Computed values

| crystal | symmetry | case | theory | remark | result |
|---|---|---|---|---|---|
| HfZrO4 | Cmmm | interstitial Cu | r2SCAN with HSE06 band edges | a lower state may be missing; a further charge may be stable | highest stable charge 3 e; lowest stable charge 1 e |
| alpha-Ga2O3 | - | Si substitutional on Ga | r2SCAN with HSE06 band edges | this method missed its lab check | highest stable charge 1 e; lowest stable charge 0.00 e |
| ZrSiO4 | I41/amd | Au on Si's site | DD-RSH-CAM | - | highest stable charge 1 e; lowest stable charge -3 e |
| MgO | - | Ga substitutional on Mg | DD-RSH-CAM | a lower state may be missing; a further charge may be stable; this method missed its lab check | highest stable charge 1 e; lowest stable charge -1 e |
| AlAs | - | Ge substitutional on Al | DFT-HSE06 | a further charge may be stable; this method missed its lab check | highest stable charge 1 e; lowest stable charge 0.00 e |
| 2H-WS2 | - | Cd substitutional on W | DFT-HSE06 | - | highest stable charge 0.00 e; lowest stable charge -2 e |
| wurtzite CdSe | P63mc | Sb on Se's site | r2SCAN+rVV10 with HSE06 band edges | a charge may not be stable; a further charge may be stable; this method missed its lab check | highest stable charge 3 e |
| AlN | - | Mn substitutional on Al | r2SCAN with HSE06 band edges | this method missed its lab check | highest stable charge 2 e; lowest stable charge -1 e |
| m-HfO2 | - | Ir substitutional on Hf | DD-RSH-CAM | the carriers may be the host's own; a charge may not be stable; a further charge may be stable | highest stable charge 3 e |
| molybdenum adatom on a free-standing trigonal-prismatic (2H) MoTe2 monolayer | - | - | DFT-HSE06 | a charge is only barely stable | highest stable charge 1 e; lowest stable charge -1 e |
| ordered Ge0.25Si0.75 | P-4m2 | Re substitutional on Si, at the 1c lattice site of an ordered alloy, surrounded by 4 silicon atoms averaging 2.36 Å from the site | DD-RSH-CAM | this method missed its lab check | highest stable charge 0.00 e; lowest stable charge -1 e |
| cubic Y2O3 | - | Zn substitutional on Y, 24d site, 6-fold O coordination, mean distance 2.28 Å | DD-RSH-CAM | a further charge may be stable; this method missed its lab check | highest stable charge 2 e |
| bixbyite In2O3 | - | H at an interstitial site | DFT-HSE06 | a lower state may be missing | highest stable charge 1 e; lowest stable charge 0.00 e |
| α-Al2O3 | R-3c | Gd substitutional on Al | DD-RSH-CAM | the carriers may be the host's own; a charge may not be stable | highest stable charge 2 e |
| GaAs | - | Pd substitutional on Ga | DD-RSH-CAM | a charge may not be stable | highest stable charge 1 e; lowest stable charge -2 e |
| In4AsP3 | P-43m | interstitial Mo, an ordered alloy | DD-RSH-CAM | a lower state may be missing; this method missed its lab check | highest stable charge 3 e; lowest stable charge 0.00 e |
| rhombohedral AlF3 | - | Ni at an interstitial site | r2SCAN with HSE06 band edges | a lower state may be missing; a further charge may be stable | highest stable charge 2 e; lowest stable charge -2 e |
| normal spinel MgAl2O4 | - | C substitutional on Mg | r2SCAN with HSE06 band edges | a further charge may be stable | highest stable charge 2 e; lowest stable charge -2 e |
| Cu substitutional at the Zr site of freestanding single-layer 1T-ZrS2 | - | - | dielectric-dependent range-separated hybrid r2SCAN | a further charge may be stable | highest stable charge 2 e; lowest stable charge -2 e |
| rutile SnO2 | - | Ti at an interstitial site | r2SCAN with HSE06 band edges | a lower state may be missing; a further charge may be stable | highest stable charge 4 e; lowest stable charge 2 e |
| beta-Si3N4 | - | Cr at an interstitial site | DD-RSH-CAM | a lower state may be missing; a further charge may be stable; this method missed its lab check | highest stable charge 2 e |
| B4C | Cm | H substitutional on C, 2a site, CN = 4 (B), d_avg = 1.56 Å | DD-RSH-CAM | this method missed its lab check | highest stable charge 1 e; lowest stable charge -1 e |
| zinc-blende InAs | F-43m | Ca on In's site | DFT-HSE06 | this method missed its lab check | highest stable charge 0.00 e; lowest stable charge -1 e |
| 4H-SiC | P63mc | Cu on Si's site, on the 2b site with 4 C neighbours at a mean 1.89 Å | r2SCAN with HSE06 band edges | a further charge may be stable; this method missed its lab check | highest stable charge 0.00 e; lowest stable charge -3 e |